Calculated properties

We ran r2SCAN+D3(BJ) on W2MoNbSe8 (Pmm2) and found that its crystal density is 7.909 g/cm^3, its mean nearest-neighbour distance is 2.537 Å, its unit-cell parameter a is 3.340 Å, its lattice parameter b is 12.91 Å, its c lattice constant is 5.788 Å and its average bond length from W to its 6 closest atoms is 2.536 Å.